monoclinic zirconium dioxide, H_i-F_i associate, charge +1, spin 1/2, about C1 symmetry, nucleus: Zr with 7 O at 2.05 to 2.28 Å, 4.29 Å from the atom with the most spin
functional: DD-PBE0 on HSE06 geometries
quadrupole coupling eQVzz/h of ⁹¹Zr: -27.6 MHz
net spin on the atom (in its Voronoi cell): 0.006 electrons

HZO (HfZrO4) (Pc), N_O, polar orthorhombic phase, Hf and Zr in alternate (001) planes, charge +2, spin 1/2, on the O site with 2 Hf and 1 Zr at a mean 2.11 Å, about C1 symmetry, nucleus: Zr with 7 O at 2.02 to 2.45 Å, 3.25 Å from the atom with the most spin
functional: DD-PBE0 on HSE06 geometries
quadrupole coupling eQVzz/h of ⁹¹Zr: -57.7 MHz
net spin on the atom (in its Voronoi cell): 0.008 electrons